Task: estimate the HSE06 hybrid DFT result for Li4ScF7 (P-1, #2).
Answer: calculated band gap 8.98 eV